Calculated properties

crystal  case  theory  remark  spin moment change Δms of the FM slab on coating [μB per molecule]
bare Co(0001)  ordered monolayer of the phosphonic acid C11H26NO3P (R-PO(OH)2 → RPO3H* + ½ H2, R = 11-aminoundecyl), 3.81 molecules per nm², 1 per cell  r²SCAN+rVV10 on rev-vdW-DF2 geometries  not checked against measurements; uncertain by about 0.2 μB  0.4
bare Ni(111) surface  ordered monolayer of the phosphonic acid C10H6F17O3P (R-PO(OH)2 → RPO3H* + ½ H2, R = 1H,1H,2H,2H-perfluorodecyl), 1-molecule cell, 3.21 molecules/nm²  BEEF-vdW on rev-vdW-DF2 geometries  not checked against measurements; uncertain by about 0.2 μB  0.2